1. InAlCl4 (I41/a): the Bethe-Salpeter equation (on r2SCAN's bands) BSE binding energy of the lowest singlet exciton 1.024 eV, energy offset ΔE of the lowest optically bright exciton from the lowest singlet state 0.000 meV, total oscillator strength f_tot of the first bright exciton 4.60 per nm³, polarization-maximized oscillator strength of the lowest bright excitonic transition 13.8 per nm³, ΔEST 1368.2 meV
2. Li2CaNH (P3m1), gap: G0W0: the Bethe-Salpeter equation (on r2SCAN's bands) BSE binding energy of the lowest singlet exciton 0.480 eV, energy of the first bright exciton relative to the lowest singlet 0.000 meV, total oscillator strength f_tot of the first bright exciton 0.95 per nm³, polarization-maximized oscillator strength of the lowest bright excitonic transition 1.4 per nm³, exciton singlet–triplet splitting 32.0 meV
3. NaZr2S3Cl3 (P31m): the Bethe-Salpeter equation (on r2SCAN's bands) BSE binding energy of the lowest singlet exciton 0.985 eV, energy offset ΔE of the lowest optically bright exciton from the lowest singlet state 90 meV, total oscillator strength f_tot of the first bright exciton 3.54 per nm³, polarization-maximized oscillator strength of the lowest bright excitonic transition 5.3 per nm³, exciton singlet–triplet splitting 218.6 meV
4. Sr2NbO3N (Cmc21): the Bethe-Salpeter equation (on r2SCAN's bands) BSE binding energy of the lowest singlet exciton 0.356 eV, energy offset ΔE of the lowest optically bright exciton from the lowest singlet state 0.000 meV, offset above S1 of the lowest singlet exciton that is not optically dark 0.000 meV, total oscillator strength f_tot of the first bright exciton 0.75 per nm³, polarization-maximized oscillator strength of the lowest bright excitonic transition 2.3 per nm³, exciton singlet–triplet splitting 103.7 meV
5. KMgRhF6 (P312): the Bethe-Salpeter equation (on r2SCAN's bands) BSE binding energy of the lowest singlet exciton 5.089 eV, offset above S1 of the lowest singlet exciton that is not optically dark 3736 meV, exciton singlet–triplet splitting 607.8 meV
6. RbNaO (P4/nmm): the Bethe-Salpeter equation (on r2SCAN's bands) BSE binding energy of the lowest singlet exciton 0.514 eV, energy offset ΔE of the lowest optically bright exciton from the lowest singlet state 0.000 meV, total oscillator strength f_tot of the first bright exciton 1.85 per nm³, polarization-maximized oscillator strength of the lowest bright excitonic transition 2.8 per nm³
7. KBa2NH2 (P-3m1): the Bethe-Salpeter equation (on r2SCAN's bands) BSE binding energy of the lowest singlet exciton 0.572 eV, energy offset ΔE of the lowest optically bright exciton from the lowest singlet state 201 meV, total oscillator strength f_tot of the first bright exciton 0.19 per nm³, exciton singlet–triplet splitting 86.9 meV
8. Cs3CdH4F (I4/mcm): the Bethe-Salpeter equation (on r2SCAN's bands) BSE binding energy of the lowest singlet exciton 0.706 eV, energy offset ΔE of the lowest optically bright exciton from the lowest singlet state 0.000 meV, total oscillator strength f_tot of the first bright exciton 1.90 per nm³, polarization-maximized oscillator strength of the lowest bright excitonic transition 2.8 per nm³, exciton singlet–triplet splitting 441.6 meV
9. Hf2GeSiO8 (I-4m2), gap: G0W0: the Bethe-Salpeter equation (on r2SCAN's bands) BSE binding energy of the lowest singlet exciton 0.554 eV, offset above S1 of the lowest singlet exciton that is not optically dark 79 meV
10. NaNbO3 (R3c), gap: G0W0: the Bethe-Salpeter equation (on r2SCAN's bands) BSE binding energy of the lowest singlet exciton 0.662 eV, offset above S1 of the lowest singlet exciton that is not optically dark 196 meV, exciton singlet–triplet splitting 155.2 meV
11. CsBrF2 (P4/mmm): the Bethe-Salpeter equation (on r2SCAN's bands) BSE binding energy of the lowest singlet exciton 2.947 eV, offset above S1 of the lowest singlet exciton that is not optically dark 2412 meV, exciton singlet–triplet splitting 904.5 meV
12. K3HBr2 (P-3m1): the Bethe-Salpeter equation (on r2SCAN's bands) BSE binding energy of the lowest singlet exciton 1.670 eV, energy offset ΔE of the lowest optically bright exciton from the lowest singlet state 0.000 meV, offset above S1 of the lowest singlet exciton that is not optically dark 0.000 meV, total oscillator strength f_tot of the first bright exciton 3.48 per nm³, polarization-maximized oscillator strength of the lowest bright excitonic transition 5.2 per nm³, exciton singlet–triplet splitting 619.2 meV
13. NbOBr2 (C2): the Bethe-Salpeter equation (on r2SCAN's bands) BSE binding energy of the lowest singlet exciton 0.693 eV, exciton singlet–triplet splitting 274.6 meV
14. CsKSnF4 (Pnma): the Bethe-Salpeter equation (on r2SCAN's bands) BSE binding energy of the lowest singlet exciton 1.024 eV, energy offset ΔE of the lowest optically bright exciton from the lowest singlet state 5 meV, offset above S1 of the lowest singlet exciton that is not optically dark 5 meV, total oscillator strength f_tot of the first bright exciton 2.70 per nm³, polarization-maximized oscillator strength of the lowest bright excitonic transition 8.1 per nm³, exciton singlet–triplet splitting 414.2 meV
15. KAgO (Cmme): the Bethe-Salpeter equation (on r2SCAN's bands) BSE binding energy of the lowest singlet exciton 0.472 eV, exciton singlet–triplet splitting 195.1 meV
16. NbO2Br (Ama2): the Bethe-Salpeter equation (on r2SCAN's bands) BSE binding energy of the lowest singlet exciton 0.327 eV, exciton singlet–triplet splitting 15.1 meV